1. amorphous indium gallium zinc oxide with an atomic ratio of In:Ga:Zn = 1:3:2, Ga atom (neighbours O at 1.81, 1.82, 1.89 and 1.93 Å; nearest metal Ga at 2.98 Å; 4.7 Å from the defect) at an O vacancy (charge +1; the missing O was bonded to 2 Ga and 1 Zn; nearest metals Ga at 1.8 Å, Ga at 1.9 Å, Zn at 2.7 Å, Ga at 3.5 Å and Zn at 3.6 Å): HSE06 on r2SCAN geometries (remark: a learned potential made the glass; this form is never the stable one in HSE06) integrated s spin density within the atom's PAW sphere 0.001 electrons, α minus β p-electron population in the atom's PAW sphere 0.002 electrons, l = 2 spin population in the atom's PAW augmentation sphere 0.001 electrons
2. amorphous indium-gallium oxide (2:1 In:Ga), In atom (neighbours O at 2.09, 2.13, 2.14, 2.18, 2.25 and 2.50 Å; nearest metal Ga at 3.04 Å; 3.87 Å from the defect) at an O vacancy (charge +1; the missing O was bonded to 1 In and 2 Ga; nearest metals Ga at 1.8 Å, Ga at 2.1 Å, In at 2.3 Å, In at 3.1 Å and In at 3.5 Å): HSE06 on r2SCAN geometries (remark: a learned potential made the glass; it may ionize in a larger cell; this form is never the stable one in HSE06) integrated s spin density within the atom's PAW sphere 0.002 electrons, α minus β p-electron population in the atom's PAW sphere -0.001 electrons, l = 2 spin population in the atom's PAW augmentation sphere 0.000 electrons